B3LYP-D4/C-PCM gives the second intermediate in the aqueous cleavage of the Al-P bond of Al(OH)2(H2O)-PH2 (a cluster model of AlP) by HF (3 further explicit waters, etchant at 1 mol/L, a path on which the metal first binds the new group; at this point: with the bond whole and a new group other than water on the metal) a length of the Al–P bond to the leaving group of 2.776 angstrom, a length of the new Al-F bond of 1.732 angstrom and a bond angle between the newly attached and departing groups of 83 deg.
DFT-r2SCAN gives a pair of substitutional Al and P atoms on the Mo sublattice of Mo [Im-3m, #229] (108-atom host supercell) a d(Al–P) in the lowest-energy structure found of 5.22 angstrom.